1. wurtzite ZnO(10-10) fluorinated to 11.9 F/nm², surface Zn atom (bonded to 2 F and O, and to S of the adsorbate; 0.2 Å below the adsorbate-free surface's top heavy atom) beside intact adsorbed EtSH, adsorbate coverage of 0.75 per nm²: r2SCAN ΔSCF on r2SCAN+rVV10 geometries (remark: its lab check passed, but had no case like this; the surface is metastable, as it has a lower form; its calibration, in a metal, may not carry over; a bond of the surface opens) Zn 2p3/2 core-level binding energy (CLBE, from the surface's pre-adsorption vacuum level, aligned to one measured peak) 1028.74 eV
2. amorphous InGaZnO4 with 6.9 OH per nm², surface Zn atom (bonded to 4 O; 2.6 Å below the adsorbate-free surface's top heavy atom) beside the adsorbed product of the step O-GaEt2* + H2O → O-GaEt(OH)* + C2H6 (earlier: GaEt3 binds at O-H and loses Et as C2H6), coverage 0.86 per nm²: PBEsol ΔSCF on r2SCAN+rVV10 geometries (remark: its lab check passed, but had no case like this; one small patch, and a learned potential made the glass; the surface is metastable, as it has a lower form; its calibration, in a metal, may not carry over; the product may have lower forms) Zn 2p3/2 core-level binding energy (CLBE, from the surface's pre-adsorption vacuum level, aligned to one measured peak) 1026.08 eV